Ba7TiN6 [Pbcn]
functional: r2SCAN shifted to the HSE06 gap
n_∞: 2.62
optical dielectric constant: 6.88
n(589 nm): 2.99
long-wavelength birefringence: 0.040
birefringence (λ = 589 nm): 0.117
absorption threshold for vertical transitions at α = 1 μm⁻¹: 2.28 eV

Ga3O3N [Pm]
functional: r2SCAN shifted to the HSE06 gap
n_∞: 1.87
optical dielectric constant: 3.49
n(589 nm): 1.91
long-wavelength birefringence: 0.034
birefringence (λ = 589 nm): 0.026
absorption threshold for vertical transitions at α = 1 μm⁻¹: 3.11 eV

La3BiMn8O20 [Pm]
functional: r2SCAN+U shifted to the HSE06 gap
n_∞: 2.33
optical dielectric constant: 5.41
n(589 nm): 2.45
long-wavelength birefringence: 0.157
birefringence (λ = 589 nm): 0.178
ν_d: 13

Sr3Y2PuN6 [C2/m]
functional: r2SCAN shifted to the HSE06 gap
n_∞: 2.72
optical dielectric constant: 7.38
n(589 nm): 2.79
long-wavelength birefringence: 0.159
birefringence (λ = 589 nm): 0.386
absorption threshold for vertical transitions at α = 1 μm⁻¹: 1.61 eV

Bi(HF)(BF4)2F [P21/m]
functional: r2SCAN+rVV10 shifted to the HSE06 gap
n_∞: 1.50
optical dielectric constant: 2.24
n(589 nm): 1.51
long-wavelength birefringence: 0.011
birefringence (λ = 589 nm): 0.012
ν_d: 65

Ca3N2 (calcium nitride) [No. 12]
functional: r2SCAN shifted to the HSE06 gap
n_∞: 2.32
optical dielectric constant: 5.40
n(589 nm): 2.50
long-wavelength birefringence: 0.072
birefringence (λ = 589 nm): 0.089
absorption threshold for vertical transitions at α = 1 μm⁻¹: 2.93 eV

AgBiGe2S6 [No. 15]
functional: r2SCAN shifted to the HSE06 gap
n_∞: 2.79
optical dielectric constant: 7.79
n(589 nm): 3.27
long-wavelength birefringence: 0.107
birefringence (λ = 589 nm): 0.198
absorption threshold for vertical transitions at α = 1 μm⁻¹: 2.15 eV

Ca12Co7ScO24 [No. 5]
functional: r2SCAN+U shifted to the HSE06 gap
n_∞: 2.15
optical dielectric constant: 4.64
n(589 nm): 2.54
long-wavelength birefringence: 0.223
birefringence (λ = 589 nm): 0.431
absorption threshold for vertical transitions at α = 1 μm⁻¹: 2.13 eV

BaLaZnRuO6 [No. 82]
functional: r2SCAN shifted to the HSE06 gap
n_∞: 2.37
optical dielectric constant: 5.63
n(589 nm): 2.52
long-wavelength birefringence: 0.026
birefringence (λ = 589 nm): 0.027
absorption threshold for vertical transitions at α = 1 μm⁻¹: 2.81 eV

NdB3O6 [C2/c]
functional: r2SCAN shifted to the HSE06 gap
n_∞: 1.73
optical dielectric constant: 3.01
n(589 nm): 1.75
long-wavelength birefringence: 0.074
birefringence (λ = 589 nm): 0.077
ν_d: 70
observed: refractive index = 1.725 (at 589 nm, least principal value)

Li2Tl2MgF6 [R-3m]
functional: r2SCAN shifted to the HSE06 gap
n_∞: 1.70
optical dielectric constant: 2.88
n(589 nm): 1.73
long-wavelength birefringence: 0.025
birefringence (λ = 589 nm): 0.027
ν_d: 33

LiBeAsO4 [No. 82]
functional: r2SCAN shifted to the HSE06 gap
n_∞: 1.66
optical dielectric constant: 2.76
n(589 nm): 1.68
long-wavelength birefringence: 0.009
birefringence (λ = 589 nm): 0.009
ν_d: 64

Cs3DyY2S6 [No. 12]
functional: r2SCAN+rVV10 shifted to the HSE06 gap
n_∞: 2.17
optical dielectric constant: 4.70
n(589 nm): 2.26
long-wavelength birefringence: 0.050
birefringence (λ = 589 nm): 0.063
ν_d: 16

Zn2MnSe3 [No. 9]
functional: r2SCAN shifted to the HSE06 gap
n_∞: 2.44
optical dielectric constant: 5.95
n(589 nm): 2.60
long-wavelength birefringence: 0.012
birefringence (λ = 589 nm): 0.017
absorption threshold for vertical transitions at α = 1 μm⁻¹: 2.73 eV

Eu2GeO4(CO3) [No. 2]
functional: r2SCAN shifted to the HSE06 gap
n_∞: 1.93
optical dielectric constant: 3.72
n(589 nm): 2.05
long-wavelength birefringence: 0.110
birefringence (λ = 589 nm): 0.148
ν_d: 5.7

Ca2InRhO6 [P21/c]
functional: r2SCAN shifted to the HSE06 gap
n_∞: 2.69
optical dielectric constant: 7.26
n(589 nm): 2.74
long-wavelength birefringence: 0.233
birefringence (λ = 589 nm): 0.604
absorption threshold for vertical transitions at α = 1 μm⁻¹: 1.41 eV

CdMn2SnO6 [No. 146]
functional: r2SCAN+U shifted to the HSE06 gap
n_∞: 2.56
optical dielectric constant: 6.54
n(589 nm): 3.58
long-wavelength birefringence: 0.034
birefringence (λ = 589 nm): 0.507
absorption threshold for vertical transitions at α = 1 μm⁻¹: 1.84 eV

AgHg2Br5 [No. 8]
functional: r2SCAN+rVV10 shifted to the HSE06 gap
n_∞: 2.24
optical dielectric constant: 5.03
n(589 nm): 2.42
long-wavelength birefringence: 0.297
birefringence (λ = 589 nm): 0.433
absorption threshold for vertical transitions at α = 1 μm⁻¹: 2.49 eV

Ag2CuBrCl2 [No. 36]
functional: r2SCAN+rVV10 shifted to the HSE06 gap
n_∞: 2.11
optical dielectric constant: 4.47
n(589 nm): 2.24
long-wavelength birefringence: 0.164
birefringence (λ = 589 nm): 0.208
absorption threshold for vertical transitions at α = 1 μm⁻¹: 2.45 eV

wurtzite copper(I) hydride
functional: r2SCAN shifted to the HSE06 gap
n_∞: 3.16
optical dielectric constant: 9.99
n(589 nm): 3.65
long-wavelength birefringence: 0.064
birefringence (λ = 589 nm): 0.049
absorption threshold for vertical transitions at α = 1 μm⁻¹: 2.43 eV

C12H14BrCuN2 [No. 2]
functional: r2SCAN+rVV10 shifted to the HSE06 gap
n_∞: 1.81
optical dielectric constant: 3.28
n(589 nm): 1.87
long-wavelength birefringence: 0.328
birefringence (λ = 589 nm): 0.368
ν_d: 16

Ra2NbF8 [No. 8]
functional: r2SCAN shifted to the HSE06 gap
n_∞: 1.59
optical dielectric constant: 2.53
n(589 nm): 1.60
long-wavelength birefringence: 0.014
birefringence (λ = 589 nm): 0.016
absorption threshold for vertical transitions at α = 1 μm⁻¹: 3.76 eV

TlGe3TaO9 [No. 188]
functional: r2SCAN shifted to the HSE06 gap
n_∞: 1.82
optical dielectric constant: 3.31
n(589 nm): 1.85
long-wavelength birefringence: 0.004
birefringence (λ = 589 nm): 0.006
ν_d: 34

LaCu2O4 [No. 88]
functional: r2SCAN shifted to the HSE06 gap
n_∞: 2.60
optical dielectric constant: 6.77
n(589 nm): 2.91
long-wavelength birefringence: 0.611
birefringence (λ = 589 nm): 1.631
absorption threshold for vertical transitions at α = 1 μm⁻¹: 1.77 eV